First-principles data

Q: What does DFT (PBEsol) give for Mn3Co3Sn2 (P-4m2) (-0.8% biaxial strain in the (001) plane)?
A: The strain normal to the (001) plane is 0.925 %.

Task: estimate the DFT (PBE) result for tetragonal Cu4SbAs (P4mm, no. 99) (biaxially strained by +1.5% in the (001) plane) (remark: doubtful).
Answer: strain normal to the (001) plane -1.317 %

Q: What does DFT (PBEsol) give for tetragonal SrTiO3 (I4/mcm) (+1.5% biaxial strain in the (001) plane)?
A: The strain normal to the (001) plane is -0.968 %.

Task: estimate the DFT (LDA) result for tetragonal Cr2As (P4/nmm, no. 129) (biaxially strained by +1% in the (001) plane).
Answer: strain normal to the (001) plane -0.659 %

Q: What does DFT (LDA) give for Hg3ZnTe4 (P-4m2) (+2.4% biaxial strain in the (001) plane)?
A: The strain normal to the (001) plane is -3.372 %.

Task: estimate the DFT (PBEsol) result for LiMnAs (P4/nmm) (+1% biaxial strain in the (001) plane).
Answer: strain normal to the (001) plane -0.670 %

Task: estimate the DFT (PBEsol) result for GeSiO4 (I41md) (-1% biaxial strain in the (001) plane).
Answer: strain normal to the (001) plane 0.597 %

Q: What does DFT (PBEsol) give for tetragonal Al5P4As (I-4, no. 82) (biaxially strained by -1% in the (001) plane)?
A: The strain normal to the (001) plane is 1.019 %.

Q: What does DFT (PBE) give for tetragonal MnBaSb2 (I4/mmm, no. 139) (biaxially strained by -2.4% in the (001) plane) (remark: not the ground state)?
A: The strain normal to the (001) plane is 2.371 %.

Task: estimate the DFT (PBEsol) result for tetragonal TiZrPb2O6 (I4/m, no. 87) (biaxially strained by -1.6% in the (001) plane).
Answer: strain normal to the (001) plane 1.320 %

Task: estimate the DFT (r2SCAN) result for tetragonal Ru6MoNb (P4/mmm, no. 123) (biaxially strained by +2% in the (001) plane).
Answer: strain normal to the (001) plane -2.189 %

Q: What does DFT (PBE) give for tetragonal Sn2CsCl5 (I4/mcm, no. 140) (biaxially strained by +2% in the (001) plane)?
A: The strain normal to the (001) plane is -1.403 %.

Q: What does DFT (PBEsol) give for TiNiSi2 (P4/mmm) (+1.5% biaxial strain in the (001) plane)?
A: The strain normal to the (001) plane is -1.295 %.

Q: What does DFT (PBEsol) give for Be12V (I4/mmm) (-0.5% biaxial strain in the (001) plane)?
A: The strain normal to the (001) plane is 0.167 %.

Task: estimate the DFT (LDA) result for HfZrO4 (P-4m2) (+0.8% biaxial strain in the (001) plane).
Answer: strain normal to the (001) plane -0.335 %

Q: What does DFT (PBEsol) give for tetragonal RuSrO3 (I4/mcm, no. 140) (biaxially strained by +1% in the (001) plane)?
A: The strain normal to the (001) plane is -0.842 %.